Computed values

a-In-Ga-O (cation ratio In:Ga = 1:2), O atom (neighbours Ga at 1.82 Å (which has 4 O), Ga at 1.94 Å (5 O), Ga at 1.96 Å (5 O); 2.17 Å from the defect) at an O vacancy (charge +2; the missing O was bonded to 2 In and 1 Ga; nearest metals Ga at 2.1 Å, In at 2.2 Å, In at 2.4 Å, Ga at 2.9 Å and Ga at 3.4 Å)
functional: HSE06 on r2SCAN geometries
remark: such values missed their lab check; a learned potential made the glass
¹⁷O quadrupolar coupling constant C_Q: 5.30 MHz
EFG tensor asymmetry: 0.72

amorphous indium gallium zinc oxide with an atomic ratio of In:Ga:Zn = 2:1:2, O atom (bonded to 1 In and 3 Zn at 1.95 to 2.20 Å), pristine structure from quench run 7
functional: r2SCAN with semicore states
remark: such values missed their lab check; a learned potential made the glass; the sign means little, as η is near 1
¹⁷O quadrupolar coupling constant C_Q: -2.55 MHz

amorphous indium gallium zinc oxide with an atomic ratio of In:Ga:Zn = 2:3:1, O atom (bonded to 1 In and 2 Ga; 3.21 Å from the defect) at interstitial H (charge -1; as a hydroxyl; nearest metals Ga at 2.5 Å, In at 2.7 Å, Ga at 2.9 Å, In at 2.9 Å and Ga at 3.1 Å)
functional: r2SCAN
remark: such values missed their lab check; a learned potential made the glass; metals trap two of the electrons, and in HSE06 such forms are almost never as stable as charge +1
¹⁷O quadrupolar coupling constant C_Q: 4.59 MHz
EFG tensor asymmetry: 0.35

amorphous indium gallium zinc oxide with an atomic ratio of In:Ga:Zn = 3:2:1, O atom (bonded to 3 In and 1 Ga at 1.94 to 2.31 Å), pristine structure from quench run 4
functional: LAK on r2SCAN geometries
remark: such values missed their lab check; a learned potential made the glass; the sign means little, as η is near 1
¹⁷O quadrupolar coupling constant C_Q: -1.45 MHz

amorphous indium gallium zinc oxide with an atomic ratio of In:Ga:Zn = 5:1:6, O atom (bonded to 1 In and 3 Zn; 3.62 Å from the defect) at interstitial H (charge -1; as a hydroxyl; nearest metals Zn at 2.5 Å, Zn at 2.6 Å, Ga at 2.7 Å, In at 2.7 Å and In at 2.8 Å)
functional: LAK on r2SCAN geometries
remark: such values missed their lab check; a learned potential made the glass; it may ionize in a larger cell; metals trap two of the electrons, and in HSE06 such forms are almost never as stable as charge +1; includes a lasting rearrangement of the glass
¹⁷O quadrupolar coupling constant C_Q: -2.43 MHz

amorphous In-Ga-Zn oxide (In:Ga:Zn = 3:1:2), O atom (bonded to 4 In; 3.11 Å from the defect) at an O vacancy with one H 2.8 Å away (charge -1; as H on metal; the missing O was bonded to 2 In, 1 Ga and 1 Zn; the metals nearest to the vacant site are In at 1.5 Å, In at 2.1 Å, Zn at 2.2 Å, Ga at 2.2 Å and Ga at 3.4 Å)
functional: HSE06 on r2SCAN geometries
remark: such values missed their lab check; a learned potential made the glass; metals trap two of the electrons, and in HSE06 such forms are almost never as stable as charge +1
¹⁷O quadrupolar coupling constant C_Q: 1.95 MHz

a-In-Ga-O (cation ratio In:Ga = 1:1), O atom (bonded to 2 In and 1 Ga; 3.68 Å from the defect) at interstitial H (charge +1; as a hydroxyl; nearest metals In at 2.4 Å, Ga at 2.4 Å, Ga at 2.5 Å, In at 2.6 Å and In at 3.8 Å)
functional: LAK on r2SCAN geometries
remark: such values missed their lab check; a learned potential made the glass
¹⁷O quadrupolar coupling constant C_Q: 4.84 MHz

a-Ga-Zn-O (cation ratio Ga:Zn = 1:2), O atom (bonded to 4 Zn; 3.64 Å from the defect) at an O vacancy holding one H (charge +1; as H on metal; the missing O was bonded to 4 Zn; nearest metals Zn at 1.7 Å, Zn at 1.9 Å, Zn at 2.1 Å, Zn at 2.4 Å and Zn at 3.4 Å)
functional: r2SCAN
remark: such values missed their lab check; a learned potential made the glass
¹⁷O quadrupolar coupling constant C_Q: 2.36 MHz
EFG tensor asymmetry: 0.66